## β-Si3N4 in P63/m, vacancy of Si, charge -1, spin 1/2, about C1 symmetry, nucleus: N with 3 Si at 1.73 to 1.75 Å, 2.85 Å from the atom with the most spin
HSE06 results
¹⁴N isotropic hyperfine coupling constant: 2.79 MHz
nitrogen-14 anisotropic hyperfine parameter (A∥ − a)/2: 1.27 MHz
C_Q(¹⁴N): -1.98 MHz
EFG asymmetry parameter η: 0.07
spin density integrated over the atom's Voronoi cell: 0.020 electrons
s-projected spin magnetization within the atom's PAW sphere: 0.001 electrons